gaseous SiF3(O2CH), name: trifluoro(formato)silane by binary-encounter-Bethe (BEB) theory on G0W0 levels//ωB97X-D3(BJ) (remark: this method missed its lab check) → peak total electron-impact ionization cross section 10.1 Å²
gaseous SiMe3(nPr), name: trimethyl(propyl)silane by binary-encounter-Bethe (BEB) theory on Hartree-Fock orbitals with an ωB97M-V threshold (remark: this method missed its lab check) → peak total electron-impact ionization cross section 20.1 Å²
gaseous Ge(OEt), name: ethoxogermanium by binary-encounter-Bethe (BEB) theory on G0W0 levels//ωB97X-D3(BJ) (remark: this method missed its lab check) → peak total electron-impact ionization cross section 11.6 Å²
gaseous TePhCl, name: chloro(phenyl)tellurium by binary-encounter-Bethe (BEB) theory on G0W0 levels//ωB97X-D3(BJ) (remark: this method missed its lab check) → peak total electron-impact ionization cross section 22.8 Å²
gaseous AlH3(OH2), name: aquatrihydridoaluminium by binary-encounter-Bethe (BEB) theory on G0W0 levels//ωB97X-D3(BJ) (remark: this method missed its lab check) → peak total electron-impact ionization cross section 7.07 Å²